According to ωB97M-V//ωB97X-D3(BJ), the gas-phase dissociative ionization e⁻ + BrNO → NBr⁺ + O + 2 e⁻ (remark: not checked against measurements) has a thermochemical threshold at 0 K of 15.91 eV.

At the r2SCAN-D4//ωB97X-D3(BJ) level, the gas-phase ion-pair formation e⁻ + GaMePh → GaPh⁺ + CH3⁻ + e⁻ (remark: not checked against measurements) shows a thermochemical threshold at 0 K of 9.03 eV.